Calculated properties

r2SCAN+U predicts that CoTiTeO6 (space group P-31c) (at 300 K) has a lattice thermal conductivity along the a axis within a single 100 nm grain of 4.9 W m⁻¹ K⁻¹, a lattice thermal conductivity along the b axis within a single 100 nm grain of 4.9 W m⁻¹ K⁻¹ and a κ_L ∥ c (within one 100 nm grain) of 3.9 W m⁻¹ K⁻¹.
r2SCAN and r2SCAN+rVV10 gives Te2SO7 (space group Pmn21, #31) a n_a of 1.970, a n (E ∥ b) of 1.943 and a refractive index n_c (E ∥ c) of 1.966.